Computed values

Compound & System & Functional & Remark & Hf 4f7/2 core-electron binding energy (CEBE) from the adsorbate-free substrate's vacuum level on a scale anchored to one measured line [eV] \\
\hline
F-terminated m-HfO$_{2}$($\bar{1}$11) (18.3 F nm⁻²) & surface Hf atom (bonded to 3 O and 3 F, and to Cl of the adsorbate; 2.2 Å below the adsorbate-free surface's top heavy atom) beside intact adsorbed SiMe3Cl, coverage 0.76 per nm² & r²SCAN ΔSCF on r²SCAN+rVV10 geometries & its lab check passed, but had no case like this; the surface is metastable, as it has a lower form; its calibration, in a metal, may not carry over; a bond of the surface opens; less sure for a transition metal in a compound & 24.67 \\
amorphous SiO2 with 4.1 Si-CH3 per nm² & Hf atom (in Cl3Hf; bonded to 3 Cl, and to O of the surface) of reacted HfCl4 (split into Cl3Hf (on O) and Cl (on Si)), coverage 0.69 per nm² & HSE06 ΔSCF on r²SCAN+rVV10 geometries & its lab check passed, but had no case like this; one small patch, and a learned potential made the glass; its calibration, in a metal, may not carry over; other products may be lower; less sure for a transition metal in a compound & 22.77 \\